compound & symmetry & case & method & remark & result \\
\hline
Pt3Fe5 & C2/m, monoclinic & - & DFT-PBEsol & - & magnetic moment per atom 1.84 μB/atom \\
Sn2InCu4Sb & Pmm2, orthorhombic & - & PET-OMat-S (machine-learned potential) & - & Hill shear modulus 23.94 GPa; polycrystalline Young's modulus (Hill) 64.63 GPa; νH 0.350; polycrystalline longitudinal sound velocity 3.581 km/s; speed of sound (shear waves, polycrystal) 1.720 km/s; θD from elastic constants 217.0 K \\
Cu7Pd3 & C2/m, monoclinic & [001] axis strained by +2.4%, remaining dimensions unchanged & DFT-PBEsol & - & electronic DOS in a window of about ±0.2 eV centered on the Fermi energy 0.341 states/eV per atom; elastic strain energy 6.052 meV per atom; uniaxial normal stress (compression negative) 6.186 GPa \\
Al4B3As7 & Imm2 & - & PET-OMat-S (machine-learned potential) & - & formation energy -0.12 eV/atom \\
Bi4MgO8 & P-1, triclinic & - & r²SCAN+D3(BJ) & - & hole effective mass (harmonic mean over directions) 1.171 m_e \\
TaMnPd6 & P4/mmm & at 10 GPa & SevenNet-l3i5 (machine-learned potential) & - & atomic volume 14.7 Å³/atom \\
V2Co3Cu & Amm2 & - & DFT-PBEsol & - & formation energy -0.06 eV/atom \\
Re2TaAl5Ti & Cm, monoclinic & in the unit cell of TiAl5TaMn2 & DFT (r2SCAN) & - & mean nearest-neighbour distance 2.596 Å; mean Re-site bond distance (CN = 8) 2.617 Å \\
Al2PAs & P-4m2, tetragonal & - & DFT-PBEsol & - & lowest zone-center optical phonon frequency (negative if imaginary) 114.0 1/cm \\
Sc2YGe4 & Immm, orthorhombic & - & DFT-PBEsol & - & θD from elastic constants 317.0 K \\
TaZr4C5 & I4/m, tetragonal & - & HISS & - & theoretical band gap 0.00 eV \\
SnTi2S3Se3 & P3m1, trigonal & in the unit cell of Hf2SnS3Se3 & TASK & - & theoretical band gap 0.43 eV \\
Cu2ZnSnS3Se & Cc & - & MACE-MPA-0 (machine-learned potential) & without LO-TO splitting & maximum zone-center phonon frequency (no LO-TO splitting) 316 1/cm \\
MnScCsI6 & P312, trigonal & ε_biax = +3% in the (0001) plane, all other strains zero & B1WC & - & magnetic moment per atom 0.56 μB/atom \\
SrLi6Zn4 & P-6m2 & - & HISS & - & atomic volume 20.2 Å³/atom \\
Ag2Tl2SeS & I-4m2, tetragonal & - & hybrid DFT (HSE06) & - & theoretical band gap 1.09 eV \\
Ni5PtCoPd3 & Pm, monoclinic & biaxially strained by +1.5% in the (001) plane & DFT-PBEsol & - & magnetic moment per atom 0.65 μB/atom \\
InLaSe2 & R3m, rhombohedral & - & DFT (r2SCAN) & - & average electron effective mass 1.04 m_e \\
SnMg2SiN4 & I-42m, tetragonal & +0.5% uniaxial strain parallel to [001] & hybrid DFT (HSE06) & - & theoretical band gap 2.73 eV \\
Ba2TiMoO6 & Fm-3m & - & DFT (r2SCAN) & - & νH 0.255; polycrystalline longitudinal sound velocity 7.068 km/s; speed of sound (shear waves, polycrystal) 4.052 km/s; θD from elastic constants 570.0 K \\
CeAsSb & P4/nmm & - & SevenNet-0 (machine-learned potential) & - & atomic volume 25.8 Å³/atom \\
AgCdCO3H & P-6m2, hexagonal & - & vdW-DF-cx & - & atomic volume 12.0 Å³/atom \\
Zr3Si & Pm-3m, cubic & - & DFT (r2SCAN) & - & atomic volume 19.9 Å³/atom \\
chalcopyrite TlCuTe2 & - & sheared by +1.12% between the [100] and [001] axes & DFT-PBEsol & - & electronic DOS in a window of about ±0.2 eV centered on the Fermi energy 0.132 states/eV per atom; elastic strain energy 0.287 meV per atom; shear stress component 0.258 GPa \\